DFT results

- HfB2 [P6/mmm], Fe on B's site: DFT (r2SCAN) (remark: not checked against measurements; may not be converged with the cell's size) solution energy of Fe relative to bulk Fe and bulk B 4.34 eV
- Ti$_{2}$AlC [P6$_{3}$/mmc], interstitial rhodium: optB86b-vdW on r²SCAN geometries (remark: not checked against measurements) solution energy of Rh relative to bulk Rh -0.16 eV
- TaN [P-6m2], Rh on N's site, rich limits set by the pure elements or spontaneous vacancies, ignoring other compounds: PBEsol on r²SCAN geometries (remark: not checked against measurements) Rh impurity formation energy in the Ta-rich limit, referenced to bulk Rh 7.00 eV, Rh impurity formation energy in the N-rich limit, referenced to bulk Rh 9.67 eV
- Hf$_{2}$Si$_{2}$O$_{5}$N$_{2}$ in the amorphous state, one He atom, at one cell's lowest site, centred 2.75 Å from the nearest atom of the undisturbed glass, closest contact He to O 2.76 Å: PBE0-D3(BJ) on r²SCAN+rVV10 geometries (remark: not checked against measurements; a learned potential made the glass) solution energy E$_{sol}$ (gas-phase reference, negative = bound) -0.03 eV